Computed values

r2SCAN gives a (001)-oriented YLaGe₃ surface [Cmcm] (6.0 Å thick layer) (remark: doubtful) a mean density of states in a window of roughly ±0.2 eV centred on EF of 0.604 states/eV per atom. HSE06 gives a (112̄0)-oriented AlCdSbS surface [R3m] (8.5 Å thick layer) an electron affinity χ of 3.61 eV. LDA gives a (100)-oriented SnSrS₂ surface [P2₁/m] (4.2 Å thick layer) (remark: doubtful: it includes the strain energy of another functional's geometry) a surface energy σ of 0.57 J m⁻². r²SCAN0 gives Ag₃Rb₂CsAs₂ [R3̄m] a calculated widest gap in the density of states around EF of 2.735 eV and a calculated energy of the lowest unoccupied state relative to the highest occupied state of 2.735 eV. r2SCAN predicts that the (11-20) surface of ZnMoN2 [P63/mmc] (5.8 Å film) has an electron affinity χ of 3.80 eV. PBEsol gives GaRhU [P6̄2m] a mean density of states in a window of roughly ±0.4 eV centred on EF of 1.677 states/eV per atom, a spin polarisation in the vicinity of the Fermi level of 52.97 % and a maximum atom-resolved spin moment of 1.511 μ_B. r²SCAN-L predicts that a neutral vacancy on the vanadium sublattice (site 1 of 5) in MoV₁₁ [Immm] (24-atom simulation cell) has a mean density of states in a window of roughly ±0.4 eV centred on EF of 1.489 states/eV per atom. HSEsol gives ordered Mg₀.₅Zn₀.₅Rh [P4/mmm] a mean density of states in a window of roughly ±0.4 eV centred on EF of 0.381 states/eV per atom.